{"compound": "the reaction C2H5* → C2H4* + H* on Cu(111)", "method": "r2SCAN+rVV10//rev-vdW-DF2", "remark": "not checked against measurements", "Δ_rE for separately adsorbed species [eV]": 0.03}
{"compound": "reaction AlCpCl* → Al(Cp)* + Cl* on Al/Rh-terminated RhAl(110)", "method": "harmonic transition-state theory on r2SCAN+rVV10//rev-vdW-DF2", "remark": "the same calculation in rev-vdW-DF2 missed its lab check on barriers", "log10 of the forward rate constant in s⁻¹ at 200 °C": 5.2, "log10 of the forward rate constant in s⁻¹ at 300 °C": 6.8, "log10 of the forward rate constant in s⁻¹ at 400 °C": 7.9, "log10 of the reverse rate constant in s⁻¹ at 300 °C, per site at unit coverages": 7.4}
{"compound": "Cr adatom on porous free-standing graphene lacking one six-atom ring, the 6 dangling-bond edge atoms each capped by one H", "system": "at its adsorption site", "method": "r2SCAN+rVV10", "net Bader charge of Cr [e]": 0.44, "atomic moment of chromium by Hirshfeld analysis [Bohr magnetons]": 5.12, "total spin moment M_tot [Bohr magnetons]": 6, "distance of closest approach between Cr and C atoms [Å]": 2.40}
{"compound": "C", "space_group": "Fd-3m", "system": "recoiling C atom, bonded to 4 C, 184-atom cell at 0 K, kicked along [-1 -0.52 -0.09], 43° from pointing at a bonded neighbour, on a line that passes 0.8 Å from the C atom 2.4 Å ahead, one trajectory after a recoil of 39.1 eV", "method": "r2SCAN molecular dynamics", "ΔE_pot at 24.57 fs (relative to the pristine crystal) [eV]": 33.36, "ΔE_pot at 36.2 fs (relative to the pristine crystal) [eV]": 27.68, "ΔE_pot at 54.22 fs (relative to the pristine crystal) [eV]": 26.69, "ΔE_pot at 81.01 fs (relative to the pristine crystal) [eV]": 26.81, "ΔE_pot at 122.18 fs (relative to the pristine crystal) [eV]": 24.77, "ΔE_pot at 180.42 fs (relative to the pristine crystal) [eV]": 20.91}
{"compound": "a 6-atom Rh cluster on fluorinated α-Al2O3(0001), with 15.3 bridging F per nm²", "system": "lowest form found, unreacted with the surface", "method": "PBEsol", "remark": "the same calculation in r2SCAN+rVV10 missed its lab check; the program warned about an electronic state; its magnetic state differs between methods", "binding energy of one atom to the rest of the adsorbed cluster, relative to an isolated adatom (positive if bound) [eV]": 4.49}
{"compound": "Rh", "space_group": "Fm-3m", "system": "free-standing 1.76 nm thick (111) film, 8 atomic layers", "method": "PBEsol on rescaled r2SCAN geometries", "remark": "this method missed its lab check on elements' work functions; the relaxation wasn't fully converged", "work function [eV]": 5.29}
{"compound": "O2 adsorbed on 4H-SiC(0001) with monolayer H termination of the top Si atoms", "system": "undissociated, 1.02 molecules/nm²", "method": "RPBE-D3//r2SCAN+rVV10", "remark": "not checked against measurements; at best metastable, as a reacted form is lower in r2SCAN+rVV10", "adsorption energy (negative if bound) [eV]": -0.07}
{"compound": "the reaction SiH3Cl* → SiH3* + Cl* on Si-terminated PtSi(011) (axes b < a < c)", "method": "optB88-vdW//rev-vdW-DF2", "remark": "the same calculation in rev-vdW-DF2 missed its lab check", "forward barrier E_a,fwd, referenced to the adsorbed reactant [eV]": 0.51, "transition-state energy relative to the gas-phase reactant [eV]": 0.11}
{"compound": "bare Mo(110) versus amorphous Si3N4 with 4.3 NH2 and 4.3 NH per nm²", "system": "initial uptake of tetrakis(dimethylamido)molybdenum after the inhibitor acetic acid (100 Pa; a full layer wherever it stays), precursor at 10 Pa", "method": "transition-state theory on r2SCAN+rVV10 (no better than guessing on published processes)", "remark": "this method missed its lab check on sticking probabilities; first steps on ideal surfaces, not a film's selectivity; one patch of a glass that a learned potential made; the reference surface relaxed to a lower form; the slab has a lower form; this approach missed its lab check on selectivity; uptake on Si3N4 may be too low", "log10 of the uptake selectivity for Mo(110) over Si3N4 (ratio of rates) at 150 °C": 11.1}
{"compound": "bare (-111) surface of monoclinic HfO2", "system": "Br atom (bonded to Hf of the surface) of reacted HBr (split into Br (on Hf) and H (on O)), surface concentration Γ = 0.76 nm⁻²", "method": "r2SCAN ΔSCF on r2SCAN+rVV10 geometries", "remark": "not checked against measurements; other products may be lower", "ΔBE(Br 3d5/2) vs. Br bonded to H in HBr(g) [eV]": -3.65, "Br 3d5/2 CLS in the initial-state approximation, relative to Br bonded to H in isolated HBr molecules [eV]": -1.25, "final-state contribution to the Br 3d5/2 core-level shift relative to Br bonded to H in gas-phase HBr [eV]": -2.40}
{"compound": "an isolated pair of neutral Cu and Nb atoms", "system": "lowest electronic state found, relative to the separate atoms", "method": "scalar-relativistic LDA", "remark": "not checked against measurements", "potential energy of interaction with the atoms 1.3 Å apart [eV]": 25.50, "potential energy of interaction with the atoms 1.4 Å apart [eV]": 14.96, "potential energy of interaction with the atoms 1.5 Å apart [eV]": 8.377, "potential energy of interaction with the atoms 1.6 Å apart [eV]": 4.232, "potential energy of interaction with the atoms 1.8 Å apart [eV]": -0.090, "potential energy of interaction with the atoms 2 Å apart [eV]": -1.937}
{"compound": "Ruddlesden-Popper Ba3Zr2O7", "system": "(001) film at -2% biaxial strain, space group Ccce, the ideal Ruddlesden-Popper cell's axes a ≤ b", "method": "LDA", "remark": "the same calculation in r2SCAN+rVV10 missed its lab check; r2SCAN+rVV10 missed a lab check of how strain shifts anatase's soft mode", "ω_soft (E ∥ a) [cm⁻¹]": 120, "frequency of the soft mode polarized along b [cm⁻¹]": 120, "frequency of the soft mode polarized along c [cm⁻¹]": 156, "soft-mode fraction of the ionic dielectric constant along a": 0.13, "fractional soft-mode contribution to ε_ion along b": 0.13, "proportion of the ionic dielectric response along c arising from the soft phonon": 0.26}
{"compound": "free-standing wurtzite (P6_3mc) ZnO(10-10) slab with 6 cation layers", "system": "-2% equibiaxial strain, adsorbate-free", "method": "LDA on r2SCAN+rVV10 geometries", "remark": "not checked against measurements", "surface energy γ (mean of both faces, relative to the equally strained crystal) [J/m^2]": 1.24, "energy relative to the bulk wurtzite (P63mc) phase without strain [meV per cation]": 209.0, "energy of the equally strained crystal that it was cut from relative to the bulk wurtzite (P63mc) phase without strain [meV per cation]": 0.8, "abs(E_vac(top face) − E_vac(bottom face)) [eV]": 0.02}
{"compound": "a bilayer of GaSe-type Ga2SSe (Se-Ga-Ga-S from the bottom) on H-MoTe2 in AbA CaaC stacking", "system": "sites lettered from the bottom, anions in capitals, strained to a common lattice", "method": "r2SCAN+rVV10", "remark": "not checked against measurements", "VBM at K relative to the vacuum level above [eV]": -5.291, "proportion of the valence-band-edge state localised in layer 1 from the bottom [%]": 100, "proportion of the valence-band-edge state localised in layer 2 from the bottom [%]": 0.00, "conduction band edge at K with respect to the vacuum level above the slab [eV]": -4.260, "layer-resolved CBM weight (layer 1, numbered bottom to top) [%]": 100, "layer-resolved CBM weight (layer 2, numbered bottom to top) [%]": 0.00}
{"compound": "*CH3CH2CH3 → *CH3CH2CH2 + *H on the Al/Co-terminated CoAl(110) facet", "method": "harmonic transition-state theory on rev-vdW-DF2", "remark": "this method missed its lab check on barriers", "log10 of the forward rate constant in s⁻¹ at 200 °C": 6.7, "log10 of the forward rate constant in s⁻¹ at 300 °C": 7.6, "log10 of the forward rate constant in s⁻¹ at 400 °C": 8.3, "log10 of the reverse rate constant in s⁻¹ at 300 °C, per site at unit coverages": 5.2, "log10 γ at 300 °C, γ = reaction probability per gas-surface collision": -4.7}
{"compound": "gas-phase dissociative ionization e⁻ + GeMe(OH)3 → Ge(OH)3⁺ + CH3 + 2 e⁻", "method": "r2SCAN-D4//ωB97X-D3(BJ)", "remark": "not checked against measurements", "E_th (thermochemical, 0 K) [eV]": 10.96}
{"compound": "In-Ga-Zn oxide (amorphous, 2:2:1 metal atomic ratio)", "system": "hydroxyl's H at interstitial H (charge -1; with two electrons trapped on metals)", "method": "r²SCAN", "remark": "such values missed their lab check, which had only other elements; a learned potential made the glass; some sites may ionize in a larger cell; some sites aren't minima in HSE06; some sites include a lasting rearrangement of the glass; most sites are probably less stable than at charge +1", "unsigned quadrupolar coupling C_Q of the ²H nucleus, average of 32 sites [MHz]": 0.236, "minimum magnitude of the ²H quadrupolar coupling constant C_Q over 32 sites [MHz]": 0.116, "maximum magnitude of the ²H quadrupolar coupling constant C_Q over 32 sites [MHz]": 0.310, "standard deviation (1σ) of the magnitude of the ²H quadrupolar coupling constant C_Q over 32 sites [MHz]": 0.043, "size of the quadrupole coupling C_Q of ²H (mean over the 4 sites where its O is bonded to 2 In) [MHz]": 0.245, "mean magnitude of the ²H quadrupolar coupling constant C_Q over the 4 sites whose O is bonded to 2 In and 1 Ga [MHz]": 0.249}
{"compound": "non-crystalline SiO2 with 4.1 surface OH groups per square nanometer", "system": "reaction O-H* + MoCl5 → O-MoCl4* + HCl at a full inhibitor layer of trimethoxy(propyl)silane (bound by Si(nPr)(OMe)3 + H* → SiC5H13O2* + CH4O; 2.8 per nm²), less one molecule per cell,, A = 1.45 nm² per cell", "method": "r2SCAN+rVV10", "remark": "one patch of a glass that a learned potential made; the slab has a lower form", "H–Cl distance between the reacting atoms in the transition state [Å]": 1.36, "Mo–O distance between the reacting atoms in the transition state [Å]": 1.90, "shortest of 3 reacting O–H distances in the TS geometry [Å]": 0.97, "longest of 3 reacting O–H distances in the TS geometry [Å]": 1.75, "Mo–Cl distance between the reacting atoms in the transition state [Å]": 3.41}
{"compound": "gas-phase ion-pair formation e⁻ + ZrCl3(dmp) → ZrCl3⁻ + dmp⁺ (rearranged) + e⁻", "system": "dmp: 3-dimethylaminopropyl", "method": "r2SCAN-D4//ωB97X-D3(BJ)", "remark": "not checked against measurements; a ground state's spin is unsure", "E_th (thermochemical, 0 K) [eV]": 7.36}
{"compound": "gas-phase reaction Mo(PF3)4 → Mo(PF3)3 + PF3", "method": "CCSD(T)//PBE0-D3(BJ)", "bond dissociation energy at 298 K (as an enthalpy) [kJ mol⁻¹]": 141.2}
{"compound": "NbSi2", "space_group": "P6422", "system": "(10-10) surface, outer planes as cut: Si/Si2/Nb/Si2 at depths of 0.0/0.7/1.3/2.0 Å", "experiment": "NbSi2 (P6222): work function 4.34 eV", "method": "optB88-vdW//rev-vdW-DF2", "remark": "not checked against measurements", "electron work function [eV]": 4.83}
{"compound": "gaseous SiCl2(NHtBu)⁺", "system": "singlet, cation of: (tert-butylamido)dichlorosilicon", "method": "ωB97X-D3(BJ)", "center-to-ligand Si-Cl separation [Å]": 1.961, "r(Si-N) [Å]": 1.628, "angle Cl-Si-Cl [deg]": 117, "smallest angle subtended at silicon by its chlorine and nitrogen neighbours [deg]": 119, "max. bond angle Cl-Si-N [deg]": 124}
{"compound": "CH3C(CH2)CH3* → CH3C(CH2)CH2* + H* on Ru/Si-terminated RuSi(110) with the CsCl structure", "method": "optB88-vdW//rev-vdW-DF2", "remark": "the same calculation in rev-vdW-DF2 missed its lab check", "forward barrier E_a,fwd, referenced to the adsorbed reactant [eV]": 0.94, "transition-state energy relative to the gas-phase reactant [eV]": 0.12}
{"compound": "thermal ALD of Ni2Si on Ni-terminated δ-Ni2Si(100) (axes b < a < c) from NiCp2, then SiH4, then H2", "system": "doses: 10 Pa for 2 s then 100 Pa for 10 s then 100 Pa for 10 s, with 5 s purges", "method": "a mean-field microkinetic model on r2SCAN+rVV10//rev-vdW-DF2 (worse than guessing on published processes)", "remark": "this model missed its lab check; the model has no sink for the precursor's carbon, so any that stays limits growth; saturation is unsure, as dense layers rebuild the surface; self-limited growth, off the film's composition", "net GPC (Ni, 200 °C) [atoms/nm²]": 0.46, "net GPC (Si, 200 °C) [atoms/nm²]": 0.91, "net GPC (Ni, 400 °C) [atoms/nm²]": 1.3, "net GPC (Si, 400 °C) [atoms/nm²]": 2.6}